We ran WC on Sn_Se in Ag₃NO₃Se [#161] (1 out of 4) and found that its total magnetic moment per cell is 1.907 μB and its largest single-site spin moment (m_max) is 0.222 μB.
When a neutral Al vacancy (next to 9 Al and 2 Mn) in MnCoAl12 [Amm2] (28-atom cell, from the pure elements) is calculated with DFT-PBEsol, the E_f is 1.63 eV.
We ran DFT-r2SCAN on Zr_Ti in TiCo₂Al [#123] (1 out of 8) and found that its DOS near EF (about ±0.4 eV) is 0.322 states/eV per atom, its spin polarization near EF is 81.97 %, its total magnetic moment per cell is 8.228 μB and its largest single-site spin moment (m_max) is 0.888 μB.
We ran DFT-HSE06 on Mg₂CdZn₃S₆ [#157] (remark: doubtful: it includes the strain energy of another functional's geometry) and found that its MgZnS₂–CdZnS₂ mixing energy (P3m1 endmembers as reference) is -1.688 meV/atom.
We ran PBEsol+DMFT on TiO2-II [Pbcn] and found that its largest persistent d-electron local moment in the paramagnet is 0.010 μB and its largest instantaneous d-shell moment m_inst is 1.154 μB.
We ran DFT (LDA) on Cr_Mn in MnBi₂S₄ [#141] (1 out of 4) and found that its total magnetic moment per cell is 1 μB and its largest single-site spin moment (m_max) is 4.348 μB.
When Zr_Sr in Sr₂Ag₃GaAl₄ [#115] (12.5% Zr doping) is calculated with DFT-r2SCAN, the DOS near EF (about ±0.4 eV) is 0.403 states/eV per atom.
We ran DFT-r2SCAN on VWPd₄ [#123] and found that its atomic volume is 14.7 A^3/atom.
We ran DFT-r2SCAN on the (10-10) surface of PdRuF6 [R-3] (4.3 Å film) and found that its net magnetization is 0.25 μ_B/atom.
When LaCoN₃ (100) [#2] (4.0 Å thick film) is calculated with HISS+SOC, the E_vac − E_CBM is 2.07 eV.
We ran vdW-DF on W3S4Te2 [Cm] and found that its computed widest gap in the density of states around EF is 0.854 eV and its computed gap between the highest occupied and lowest unoccupied levels is 0.854 eV.
We ran PBEsol+DMFT on Va_Fe⁰ (site 1 of 3) in Fe₃PtAl₄ [#123] (simulation box of 32 atoms) and found that its largest persistent d-electron local moment in the paramagnet is 0.885 μB and its largest instantaneous d-shell moment m_inst is 1.764 μB.
When Ba₂Au₆ZnGa [#166] is calculated with PET-MAD-S 1.6 (machine-learned potential), the wavenumber of the lowest-lying optical phonon at the Brillouin zone centre (negative if imaginary) is 26.52 cm⁻¹.
When Ca₂Pd₃Bi [#166] is calculated with DFT-HSE06, the elastic stiffness coefficient c33 is 142.4 GPa, the elastic stiffness coefficient c44 is 19.41 GPa and the Poisson's ratio (Hill) is 0.342.
When Ba₃RuN₃ (0001) [#176] (10.9 Å thick film) is calculated with HISS (remark: doubtful: the gap is so narrow that the bands may be crossed or inverted), the computed band-gap energy is 0.04 eV.
When MgGa₃ (111) [#221] (11.9 Å thick film) is calculated with DFT-HSE06, the computed band-gap energy is 0.00 eV.
We ran r²SCAN+rVV10 on the (010) surface of FeSeS [P21/c] (11.0 Å film) and found that its ionization potential is 5.16 eV.
When Cs₂AuMnBr₆ (100) [#139] (3.9 Å thick film) is calculated with DFT-HSE06, the computed band-gap energy is 1.59 eV.
We ran DFT-PBEsol on the (10-11) surface of Pt4Ag [R-3m] (9.5 Å film) and found that its γ_surf is 1.99 J m-2.
When the (100) surface of Cd2HgS2Te [I-4m2] (10.8 Å film) is calculated with DFT-PBEsol, the ionization potential is 5.31 eV.
When W_Mg (3-fold site) in Mg₃BN₃ [#194] (1 out of 24) is calculated with r²SCAN+rVV10, the ΔE_sub is 4.89 eV.
When Al_B in Pt₃B [#182] (1 out of 6) is calculated with rSCAN (remark: doubtful: it includes the strain energy of another functional's geometry), the ΔE_sub is 0.99 eV.
We ran DFT-HSE06 on Hf2Zr4GaSb2 [Amm2] and found that its atomic volume is 21.6 A^3/atom.
When K₂Au₄AsPSe₈ [#16] is calculated with DFT-r2SCAN, the hole effective mass (harmonic mean over directions) is 0.605 m₀, the median photon energy of the optical transitions is 4.647 eV and the KAu₂PSe₄–KAu₂AsSe₄ mixing energy (I222 endmembers as reference) is 0.240 meV/atom.